DFT results

We ran r²SCAN+U+rVV10 on monoclinic Cl4 Cu1 Li1 in P2$_1$/c and found that its G is 11 GPa and its elastic modulus (E) is 29 GPa.
When LiMgGa2AlTe4 in P21/c is calculated with r²SCAN+rVV10, the G is 14 GPa and the elastic modulus (E) is 38 GPa.
When tetragonal Ba1 In2 La5 in P4/mmm is calculated with r2SCAN meta-GGA, the G is 19 GPa and the elastic modulus (E) is 47 GPa.
We ran r2SCAN meta-GGA on orthorhombic Ag1 Cu7 in Pmmm and found that its G is 46 GPa and its elastic modulus (E) is 126 GPa.
When tetragonal Fe1 O6 Ta1 Ti1 in P4$_2$nm is calculated with r²SCAN+U, the G is 109 GPa and the elastic modulus (E) is 281 GPa.
When cubic hafnium dodecaboride (HfB$_{12}$) in Fm-3m is calculated with r2SCAN meta-GGA, the G is 215 GPa and the elastic modulus (E) is 497 GPa.
We ran r2SCAN meta-GGA on Li2ThWN4 in Pc and found that its G is 20 GPa and its elastic modulus (E) is 54 GPa.
When hexagonal Ge2 Ni3 in P-6m2 is calculated with GGA-PBEsol, the G is 63 GPa and the elastic modulus (E) is 169 GPa.
We ran r²SCAN+U on orthorhombic Cu3 O4 Pd1 in Cmmm and found that its G is 31 GPa and its elastic modulus (E) is 89 GPa.
We ran r2SCAN meta-GGA on orthorhombic B1 Be1 Ru1 Y1 in Pna2$_1$ and found that its G is 95 GPa and its elastic modulus (E) is 237 GPa.
We ran r2SCAN meta-GGA on monoclinic C6 Ca1 La2 in P2$_1$/c and found that its G is 39 GPa and its elastic modulus (E) is 102 GPa.
When monoclinic Cl3 F4 O1 Te1 V1 in Cm is calculated with r²SCAN+rVV10, the G is 10 GPa and the elastic modulus (E) is 26 GPa.